Calculated properties

Q: What does PBE0-D3(BJ)/SMD//B3LYP-D4 give for Si–Ge oxidation by H2O2(aq) in SiGe modeled as the Si(GeH3)(OH)2-GeH3 cluster (cluster-continuum, 1 added explicit waters, etchant at 1 M, stepwise oxidative path) (remark: this method missed its lab check; ωB97M-V's barriers for Ge and SiGe are far above those from measured etch rates)?
A: The free energy of activation ΔG_act (25 °C, max. rise from reactants or any prior minimum) is 102.0 kJ/mol and the per-bond log10 TST rate (rate in s⁻¹) for 1 M etchant at T = 25 °C is -5.1.

Q: What does PBE0-D3(BJ)/SMD//B3LYP-D4 give for Ge(GeH3)3-GeH3 as a germanium cluster model, Ge-Ge bond oxidized by H2O2(aq) with F⁻(aq) (concerted oxidation pathway, 3 extra explicit waters, 1 mol L⁻¹ pre-associated etchant) (remark: this method missed its lab check; ωB97M-V's barriers for Ge and SiGe are far above those from measured etch rates)?
A: The free energy of activation ΔG_act (25 °C, max. rise from reactants or any prior minimum) is 150.7 kJ/mol and the log10 of the reaction rate per bond in 1/s from the Eyring equation at 25 °C with the preassociated etchant complex at 1 M is -13.6.

Task: estimate the DLPNO-CCSD(T)/CBS//B3LYP-D4 plus ωB97M-V/SMD solvation result for wet-etch cleavage of the Si-C bond of SiF3-CH2OH by OH⁻ in water (cluster stand-in for an as-deposited or plasma-exposed low-k film) (with 3 extra explicit water molecules and 1 M etchant, via an associative route other than the lowest route identified) (remark: this method missed its lab check).
Answer: free energy of activation ΔG_act (25 °C, max. rise from reactants or any prior minimum) 150.7 kJ/mol

Task: estimate the PBE0-D3(BJ)/SMD//B3LYP-D4 result for the aqueous cleavage of the Sn-N bond of Sn(OH)3-NHSn(OH)3 (a cluster model of the oxidised surface of a nitride of Sn) by acid hydrolysis with H3O⁺ (3 further explicit waters, etchant at 1 mol/L, hydrolysis) (remark: this method missed its lab check; rough, as its top isn't a saddle; the metal has fewer neighbors than in many solids, so may react far more easily than its film; the metal may hold too few waters; ωB97M-V's barriers on metals are below measured ones; forms with a further bridge, which can be much lower, were left out).
Answer: free energy of activation ΔG_act (25 °C, max. rise from reactants or any prior minimum) 57.8 kJ/mol and per-bond log10 TST rate (rate in s⁻¹) for 1 M etchant at T = 25 °C 2.7

Task: estimate the r2SCAN-D4/SMD//B3LYP-D4 result for the Ge(SiH3)2(OH)-SiH3 + ClO⁻ reaction in aqueous solution (Ge–Si bond oxidation, SiGe cluster model) (with 3 extra explicit solvent waters and 1 molar etchant, an alternative (concerted oxidation) to the lowest-lying pathway found) (remark: this method missed its lab check; only the oxidant's O transfer was searched, and its Cl transfer may be much faster; ωB97M-V's barriers for Ge and SiGe are far above those from measured etch rates).
Answer: free energy of activation ΔG_act (25 °C, max. rise from reactants or any prior minimum) 38.7 kJ/mol

Q: What does PBE0-D3(BJ)/SMD//B3LYP-D4 give for the Si(SiH3)2(OH)-H cluster (silicon model) with its Si-H bond oxidized by H2O2 and HF in aqueous solution (microsolvated with 3 more H2O, 1 mol/L etchant, pre-formed etchant complex, alternative route, oxidation in several steps) (remark: this method missed its lab check)?
A: The free energy of activation ΔG_act (25 °C, max. rise from reactants or any prior minimum) is 101.9 kJ/mol.

Task: estimate the ωB97M-V/C-PCM//B3LYP-D4 result for the aqueous cleavage of the Si-O bond of Si(OH)3-OH by H3PO4 (6 further explicit waters, etchant at 1 mol/L, an alternative to the lowest path found, associative path) (remark: this method missed its lab check).
Answer: free energy of activation ΔG_act (25 °C, max. rise from reactants or any prior minimum) 77.4 kJ/mol

Task: estimate the r2SCAN-D4/SMD//B3LYP-D4 result for aqueous Si-O scission with F⁻ as the etching species (Si(OH)2F-OSi(OH)3 cluster for SiO2) (4 additional explicit H₂O, etchant at 1 mol L⁻¹, associative reaction path) (remark: this method missed its lab check).
Answer: free energy of activation ΔG_act (25 °C, max. rise from reactants or any prior minimum) 59.3 kJ/mol and per-bond log10 TST rate (rate in s⁻¹) for 1 M etchant at T = 25 °C 2.4

Task: estimate the PBE0-D3(BJ)/SMD//B3LYP-D4 result for NH3-promoted aqueous hydrolysis of the Si-O bond at Si(OH)2-O in the SiO2 ring model Si(OH)2O(SiH2O)3 (3 additional explicit H₂O, etchant at 1 mol L⁻¹, associative reaction path) (remark: this method missed its lab check).
Answer: free energy of activation ΔG_act (25 °C, max. rise from reactants or any prior minimum) 63.4 kJ/mol and per-bond log10 TST rate (rate in s⁻¹) for 1 M etchant at T = 25 °C 1.7

Task: estimate the LC-ωPBE-D3(BJ)/SMD//B3LYP-D4 result for the aqueous cleavage of the Si-N bond of Si(OPO(OH)2)(OH)2-NHSiH3 (a cluster model of nitride in phosphoric acid) by OH⁻ with N(CH3)4⁺ (associative mechanism, not the lowest pathway located, 3 additional explicit waters, preformed etchant complex at 1 mol/L) (remark: this method missed its lab check; ωB97M-V's Si-N barriers are far below those from measured etch rates).
Answer: free energy of activation ΔG_act (25 °C, max. rise from reactants or any prior minimum) 61.2 kJ/mol

Q: What does ωB97M-V/C-PCM//B3LYP-D4 give for the hydrolysis of the Si-Si bond in Si(OH)3-Si(SiH3)3 (a cluster model of silicon) in aqueous solution (associative route in pure H₂O, 3 explicit waters in addition to the reactants) (remark: this method missed its lab check)?
A: The free energy of activation ΔG_act (25 °C, max. rise from reactants or any prior minimum) is 72.1 kJ/mol and the log10 of the Eyring rate constant per bond (s⁻¹) in pure water at 25 °C is 0.2.

Q: What does LC-ωPBE-D3(BJ)/SMD//B3LYP-D4 give for acid hydrolysis of the Al–P bond in the AlP cluster model AlCl2(H2O)-PH2 by aqueous H3O⁺ (hydrolysis reaction, 3 additional explicit waters, etchant concentration 1 mol/L) (remark: this method missed its lab check; the metal has fewer neighbors than in many solids, so may react far more easily than its film; the metal may hold too few waters; ωB97M-V's barriers on metals are below measured ones)?
A: The free energy of activation ΔG_act (25 °C, max. rise from reactants or any prior minimum) is 34.7 kJ/mol and the per-bond log10 TST rate (rate in s⁻¹) for 1 M etchant at T = 25 °C is 6.7.

Q: What does ωB97M-V/SMD//B3LYP-D4 give for NH2O⁻ attack on a GeH(SiH3)(OH)-SiH3 cluster representing SiGe with Ge–Si bond rupture in aqueous medium (adduct-free direct pathway, 1 M etchant, 3 added explicit waters) (remark: this method missed its lab check; ωB97M-V's barriers for Ge and SiGe are far above those from measured etch rates)?
A: The free energy of activation ΔG_act (25 °C, max. rise from reactants or any prior minimum) is 82.0 kJ/mol, the per-bond log10 TST rate (rate in s⁻¹) for 1 M etchant at T = 25 °C is -1.6 and the decimal logarithm of the second-order Eyring rate coefficient per bond in dm³ mol⁻¹ s⁻¹ at 25 °C and infinite dilution is -1.6.

Task: estimate the LC-ωPBE-D3(BJ)/SMD//B3LYP-D4 result for Hf-N scission by HCl at an oxidized Hf nitride surface (aqueous, cluster model HfF3-NH2) (3 more waters included explicitly, 1 mol dm⁻³ etchant with its components already associated, metal first takes up the new ligand) (remark: this method missed its lab check; the metal has fewer neighbors than in many solids, so may react far more easily than its film; the metal may hold too few waters; ωB97M-V's barriers on metals are below measured ones).
Answer: free energy of activation ΔG_act (25 °C, max. rise from reactants or any prior minimum) 47.6 kJ/mol and log10 of the reaction rate per bond in 1/s from the Eyring equation at 25 °C with the preassociated etchant complex at 1 M 4.5

Task: estimate the r2SCAN-D4/SMD//B3LYP-D4 result for Zn–O scission by HF2⁻(aq) in a cluster model of In, Ga, Zn or Sn oxide such as IGZO or ITO (Zn(OH)(H2O)2–OZn(OH)(H2O)2) (3 extra explicit H2O, [etchant] = 1 M, incoming ligand coordinates to the metal first) (remark: this method missed its lab check; the metal has fewer neighbors than in many solids, so may react far more easily than its film; the metal may hold too few waters; ωB97M-V's barriers on metals are below measured ones; forms with a further bridge, which can be much lower, were left out).
Answer: free energy of activation ΔG_act (25 °C, max. rise from reactants or any prior minimum) 44.3 kJ/mol

Q: What does r2SCAN-D4/SMD//B3LYP-D4 give for aqueous Si-Ge scission with F⁻ as the etching species (Si(GeH3)(SiH3)(OH)-GeH3 cluster for SiGe) (3 additional explicit H₂O, etchant at 1 mol L⁻¹, associative reaction path) (remark: this method missed its lab check; ωB97M-V's barriers for Ge and SiGe are far above those from measured etch rates)?
A: The free energy of activation ΔG_act (25 °C, max. rise from reactants or any prior minimum) is 41.8 kJ/mol and the per-bond log10 TST rate (rate in s⁻¹) for 1 M etchant at T = 25 °C is 5.5.

Q: What does LC-ωPBE-D3(BJ)/SMD//B3LYP-D4 give for the H3PO4-facilitated splitting of the Si–N linkage of Si(NH2)3-NHSiH3 (a molecular model of silicon nitride) by water in aqueous media (with 3 extra explicit water molecules and 1 M etchant, via an associative route other than the lowest route identified) (remark: this method missed its lab check; ωB97M-V's Si-N barriers are far below those from measured etch rates)?
A: The free energy of activation ΔG_act (25 °C, max. rise from reactants or any prior minimum) is 40.2 kJ/mol.

Task: estimate the LC-ωPBE-D3(BJ)/SMD//B3LYP-D4 result for acid hydrolysis of the Al–O bond in the Al2O3 cluster model AlCl2(H2O)-OAl(OH)2(H2O) by aqueous H3O⁺ (hydrolysis reaction, 3 additional explicit waters, etchant concentration 1 mol/L) (remark: this method missed its lab check; the metal has fewer neighbors than in many solids, so may react far more easily than its film; the metal may hold too few waters; ωB97M-V's barriers on metals are below measured ones; forms with a further bridge, which can be much lower, were left out).
Answer: free energy of activation ΔG_act (25 °C, max. rise from reactants or any prior minimum) 31.7 kJ/mol and per-bond log10 TST rate (rate in s⁻¹) for 1 M etchant at T = 25 °C 7.2

Task: estimate the DLPNO-CCSD(T)/CBS//B3LYP-D4 plus ωB97M-V/SMD solvation result for the Al–O bond-breaking reaction between OH⁻ and Al(OH)2(H2O)-OSi(OH)3 (aluminum silicate in the cluster approximation) under aqueous conditions (hydrolysis reaction, 3 additional explicit waters, etchant concentration 1 mol/L) (remark: this method missed its lab check; the metal has fewer neighbors than in many solids, so may react far more easily than its film; the metal may hold too few waters; ωB97M-V's barriers on metals are below measured ones; forms with a further bridge, which can be much lower, were left out).
Answer: free energy of activation ΔG_act (25 °C, max. rise from reactants or any prior minimum) 54.0 kJ/mol and per-bond log10 TST rate (rate in s⁻¹) for 1 M etchant at T = 25 °C 3.3

Q: What does ωB97M-V/C-PCM//B3LYP-D4 give for the aqueous cleavage of the Ge-N bond of GeF3-NH2 (a cluster model of the oxidised surface of a nitride of Ge) by HCl (3 further explicit waters, etchant at 1 mol/L, its parts already together, associative path) (remark: this method missed its lab check)?
A: The free energy of activation ΔG_act (25 °C, max. rise from reactants or any prior minimum) is 90.2 kJ/mol and the log10 of the reaction rate per bond in 1/s from the Eyring equation at 25 °C with the preassociated etchant complex at 1 M is -3.0.

Q: What does PBE0-D3(BJ)/SMD//B3LYP-D4 give for H3PO4-mediated Si–O bond scission in aqueous SiF3-OGa(OH)2(H2O) (a molecular model of gallium silicate) (3 additional explicit H₂O, etchant at 1 mol L⁻¹, associative reaction path) (remark: this method missed its lab check; the metal has fewer neighbors than in many solids, so may react far more easily than its film; the metal may hold too few waters; forms with a further bridge, which can be much lower, were left out)?
A: The free energy of activation ΔG_act (25 °C, max. rise from reactants or any prior minimum) is 34.2 kJ/mol and the per-bond log10 TST rate (rate in s⁻¹) for 1 M etchant at T = 25 °C is 6.8.

Task: estimate the ωB97M-V/SMD//B3LYP-D4 result for the aqueous cleavage of the Si-O bond of SiF3-OSiH3 (a cluster model of SiO2) by water (1 further explicit water, in pure water, associative path) (remark: this method missed its lab check).
Answer: free energy of activation ΔG_act (25 °C, max. rise from reactants or any prior minimum) 53.3 kJ/mol and log10 of the Eyring rate constant per bond (s⁻¹) in pure water at 25 °C 3.5

Q: What does DLPNO-CCSD(T)/CBS//B3LYP-D4 plus ωB97M-V/SMD solvation give for GeH3-SiH3 + NH4⁺/F⁻ (aqueous Ge–Si cleavage, SiGe cluster model) (explicit solvation by 3 extra waters, 1 molar etchant in preassociated form, direct channel, not via an adduct) (remark: this method missed its lab check; rough, as its top isn't a saddle; ωB97M-V's barriers for Ge and SiGe are far above those from measured etch rates)?
A: The free energy of activation ΔG_act (25 °C, max. rise from reactants or any prior minimum) is 177.2 kJ/mol and the log10 of the reaction rate per bond in 1/s from the Eyring equation at 25 °C with the preassociated etchant complex at 1 M is -18.3.

Task: estimate the r2SCAN-D4/SMD//B3LYP-D4 result for Ge–Si oxidation by H2O2(aq) in SiGe modeled as the GeF3-SiH3 cluster (extra explicit H2O: 3, etchant: 1 mol/L, reaction type: multistep oxidation) (remark: this method missed its lab check; ωB97M-V's barriers for Ge and SiGe are far above those from measured etch rates).
Answer: maximum Gibbs energy rise from the reactants or any on- or off-path minimum to a later transition state at 25 °C 28.3 kJ/mol

Task: estimate the ωB97M-V/C-PCM//B3LYP-D4 result for Si–Sn oxidation by H2O2(aq) in SiGeSn modeled as the SiH3-SnH3 cluster (with 3 extra explicit solvent waters and 1 molar etchant, an alternative (concerted oxidation) to the lowest-lying pathway found) (remark: this method missed its lab check).
Answer: free energy of activation ΔG_act (25 °C, max. rise from reactants or any prior minimum) 124.1 kJ/mol

Task: estimate the ωB97M-V/C-PCM//B3LYP-D4 result for the aqueous cleavage of the Si-O bond of Si(NH2)(OH)2-OSiH3 (a cluster model of silicon oxynitride) by water (helped by NH3) (3 further explicit waters, etchant at 1 mol/L, an alternative to the lowest path found, associative path) (remark: this method missed its lab check).
Answer: free energy of activation ΔG_act (25 °C, max. rise from reactants or any prior minimum) 65.9 kJ/mol

Task: estimate the LC-ωPBE-D3(BJ)/SMD//B3LYP-D4 result for the aqueous cleavage of the Ge-H bond of GeH3-H by NH2O⁻ (3 further explicit waters, etchant at 1 mol/L, direct path with no adduct) (remark: this method missed its lab check; a lower path may exist; ωB97M-V's barriers for Ge and SiGe are far above those from measured etch rates).
Answer: free energy of activation ΔG_act (25 °C, max. rise from reactants or any prior minimum) 124.9 kJ/mol and per-bond log10 TST rate (rate in s⁻¹) for 1 M etchant at T = 25 °C -9.1

Task: estimate the r2SCAN-D4/SMD//B3LYP-D4 result for the aqueous cleavage of the Si-Si bond of SiH2(SiH3)-SiH3 (a cluster model of silicon) by F⁻ (2 further explicit waters, etchant at 1 mol/L, associative path) (remark: this method missed its lab check; rough, as its top isn't a saddle).
Answer: free energy of activation ΔG_act (25 °C, max. rise from reactants or any prior minimum) 90.2 kJ/mol and per-bond log10 TST rate (rate in s⁻¹) for 1 M etchant at T = 25 °C -3.0

Q: What does r2SCAN-D4/SMD//B3LYP-D4 give for the aqueous oxidation of the Si-H bond of Si-H on the dimer of a nine-atom cage cut from Si(100) and capped with H (a cluster model of silicon) by peracetic acid with HF (concerted oxidation pathway, 3 extra explicit waters, 1 mol L⁻¹ pre-associated etchant) (remark: this method missed its lab check; another saddle is lower in this method)?
A: The free energy of activation ΔG_act (25 °C, max. rise from reactants or any prior minimum) is 81.4 kJ/mol and the log10 of the reaction rate per bond in 1/s from the Eyring equation at 25 °C with the preassociated etchant complex at 1 M is -1.5.

Q: What does ωB97M-V/C-PCM//B3LYP-D4 give for the aqueous cleavage of the Cd-Te bond of Cd(OH)(H2O)2-TeH (a cluster model of CdTe) by HBr (3 further explicit waters, etchant at 1 mol/L, its parts already together, a path on which the metal first binds the new group) (remark: this method missed its lab check; the metal has fewer neighbors than in many solids, so may react far more easily than its film; the metal may hold too few waters; ωB97M-V's barriers on metals are below measured ones)?
A: The free energy of activation ΔG_act (25 °C, max. rise from reactants or any prior minimum) is 50.3 kJ/mol and the log10 of the reaction rate per bond in 1/s from the Eyring equation at 25 °C with the preassociated etchant complex at 1 M is 4.0.

Task: estimate the PBE0-D3(BJ)/SMD//B3LYP-D4 result for Ge–Si oxidation by H2O2(aq) in SiGe modeled as the GeH(OH)2-SiH3 cluster (extra explicit H2O: 3, etchant: 1 mol/L, reaction type: multistep oxidation) (remark: this method missed its lab check; ωB97M-V's barriers for Ge and SiGe are far above those from measured etch rates).
Answer: free energy of activation ΔG_act (25 °C, max. rise from reactants or any prior minimum) 76.1 kJ/mol and per-bond log10 TST rate (rate in s⁻¹) for 1 M etchant at T = 25 °C -0.5

Task: estimate the ωB97M-V/SMD//B3LYP-D4 result for the cleavage by OH⁻ with N(CH3)4⁺ of the Si–O bond of Si(NH2)(OH)2–OSiH3, a silicon oxynitride cluster, in aqueous medium (3 more waters included explicitly, 1 mol dm⁻³ etchant with its components already associated, proceeds associatively) (remark: this method missed its lab check).
Answer: free energy of activation ΔG_act (25 °C, max. rise from reactants or any prior minimum) 50.6 kJ/mol and log10 of the reaction rate per bond in 1/s from the Eyring equation at 25 °C with the preassociated etchant complex at 1 M 3.9